Calculated properties

compound, case, theory, remark, result
Mo5Si3 growth on the Si-terminated Mo5Si3(110) surface by thermal ALD with sequential pulses of Mo(N(CH3)2)4 and then SiH4, "doses: 10 Pa for 2 s then 100 Pa for 10 s, with 5 s purges", a mean-field microkinetic model on r2SCAN+rVV10//rev-vdW-DF2 (worse than guessing on published processes), "this model missed its lab check; growth from the precursor alone may be false; the model has no sink for the precursor's carbon, so any that stays limits growth; saturation is unsure, as dense layers rebuild the surface; unlimited, CVD-like growth from an endless supply of gas, off the film's composition, with solid C favoured; the precursor alone deposits more if its residues can form a compound; not yet steady", net Mo growth per cycle (400 °C) 0.33 atoms/nm²; net Si growth per cycle (400 °C) 0.67 atoms/nm²
Mo-on-Mo(111) thermal ALD with bis(η5-cyclopentadienyl)dihydridomolybdenum dosed before HCOOH in each cycle, "doses: 10 Pa for 2 s then 100 Pa for 10 s, with 5 s purges", a mean-field microkinetic model on optB88-vdW//rev-vdW-DF2 (worse than guessing on published processes), "this model missed its lab check; the precursor already loosens a ligand as it lands; the model has no sink for the precursor's carbon, so any that stays limits growth; saturation is unsure, as dense layers rebuild the surface; self-limited growth, with solid MoO2 favoured", net Mo growth per cycle (200 °C) 0.77 atoms/nm²